Computed values

Task: estimate the PET-OMAD-S (machine-learned potential) result for Nb₃B₄ [Immm] (ε_biax = -2% in the (001) plane).
Answer: energy relative to the unstrained cell 14.14 meV/atom and mean in-plane stress, positive in tension -11.35 GPa

Task: estimate the DFT (LDA) result for ScPb2SbO6 [P4/mmm].
Answer: computed band gap 2.04 eV

Task: estimate the DFT-PBE result for Hf2MoCN2 [P3m1] (-0.5% biaxial strain in the (0001) plane).
Answer: density of states within about 0.2 eV of the Fermi level 0.328 states/eV per atom, energy relative to the unstrained cell 0.771 meV/atom and mean in-plane stress, positive in tension -2.240 GPa

Task: estimate the TPSS result for ScBAs₂ [Amm2].
Answer: computed band gap 0.00 eV